{"formula": "amorphous InGaZnO4 of low density (5.53 g/cm³)", "case": "O atom (bonded to 4 In; 3.52 Å from the defect) at interstitial H (charge -1; as a hydroxyl; nearest metals Ga at 2.4 Å, In at 2.6 Å, In at 2.7 Å, Ga at 2.7 Å and Ga at 2.9 Å)", "xc": "r²SCAN", "remark": "not checked against measurements; a learned potential made the glass; metals trap two of the electrons, and in HSE06 such forms are almost never as stable as charge +1; without the cell's charged background, about 0.2 eV higher per unit of positive charge; with the core hole its sign may differ", "O 1s binding energy shift in the initial-state approximation, relative to the O mean in the pristine film [eV]": -0.17, "initial-state ΔBE(O 1s) vs. the same atom without the defect [eV]": -0.25}